Mg<sub>6</sub>Y<sub>2</sub>Zr [P6/mmm], (10-10) surface plane, d<sub>slab</sub> = 7.7 Å
functional: WC
surface formation energy: 1.1 J m⁻²

Zn<sub>5</sub>CdS<sub>2</sub>SeTe<sub>3</sub> [Cm]
functional: PET-OMat-S (machine-learned potential)
G<sub>H</sub>: 23.13 GPa
Young's modulus (Voigt–Reuss–Hill average): 59.97 GPa
highest Γ-point phonon frequency of the simulation cell: 279.5 cm-1
E<sub>mix</sub> (ref. Cd<sub>6</sub>S<sub>2</sub>SeTe<sub>3</sub> and Zn<sub>6</sub>S<sub>2</sub>SeTe<sub>3</sub>, both Cm): -5.626 meV atom⁻¹
Poisson's ratio (Hill): 0.296
longitudinal sound velocity v<sub>l</sub> (polycrystalline): 3.964 km/s

TaW3S7Se [Cm], Br substituting for S (site 2 of 7), 1 in 14
functional: rVV10
remark: doubtful: the average over energy may be far from the value at the Fermi level itself, and can even change the other way
mean density of states in a window of roughly ±0.4 eV centred on E<sub>F</sub>: 0.255 states/eV per atom

TaRhSi [Pnma]
functional: HSE
remark: doubtful: it includes the strain energy of another functional's geometry
E<sub>f</sub>: -1.0 eV/atom

W2RuIr [C2/m]
functional: LDA
mean density of states in a window of roughly ±0.4 eV centred on E<sub>F</sub>: 0.866 states/eV per atom

Gd3InO6 [Cmc21], neutral In-on-Gd antisite (site 1 of 2), 40-atom cell
functional: HSE
calculated width of the largest electronic gap close to E<sub>F</sub>: 3.642 eV
calculated E<sub>LUMO</sub> − E<sub>HOMO</sub>: 3.642 eV
net spin magnetic moment per cell: 77 μB
highest spin moment of any atom: 6.936 μB

Cu<sub>4</sub>Pt<sub>4</sub>Au [Imm2]
functional: r²SCAN
V/N: 14 Å³/atom

CaLaSe<sub>2</sub> [I4<sub>1</sub>/amd], (001) surface plane, d<sub>slab</sub> = 11.9 Å
functional: HISS
calculated E<sub>gap</sub>: 0.0 eV

LiTl<sub>2</sub>SbCl<sub>6</sub> [C2/m], germanium incorporated on the antimony sublattice, on 1 of 4 sublattice sites
functional: r²SCAN
net spin magnetic moment per cell: 1 μB
highest spin moment of any atom: 0.284 μB

Ca<sub>3</sub>InN<sub>3</sub> [Cmcm], neutral nitrogen self-interstitial, pure-element reservoirs, 28-atom supercell
functional: WC
remark: doubtful: it includes the strain energy of another functional's geometry
formation energy E<sub>f</sub>: 0.8 eV

ScZrP<sub>2</sub> [R-3m], (11-20) surface plane, d<sub>slab</sub> = 7.4 Å
functional: r²SCAN
WF: 4.0 eV

GdSeO<sub>3</sub>Cl [Pnma]
functional: BEEF-vdW
net spin moment: 1.2 μB/atom

Y<sub>8</sub>FeGa<sub>2</sub> [C2/m], (110) surface plane, d<sub>slab</sub> = 9.5 Å
functional: LDA
calculated E<sub>gap</sub>: 0.0 eV

Ba<sub>4</sub>Ga [I4/m], (001) surface plane, d<sub>slab</sub> = 12.5 Å
functional: GGA-PBEsol
surface formation energy: 0.5 J m⁻²

Pd6CuGa [P4/mmm], neutral Pd vacancy (site 1 of 2), 32-atom cell
functional: rev-vdW-DF2
mean density of states in a window of roughly ±0.4 eV centred on E<sub>F</sub>: 0.887 states/eV per atom

Hf6Zn7 [R-3m], (10-11) surface, 8.8 Å film
functional: GGA-PBEsol
WF: 3.8 eV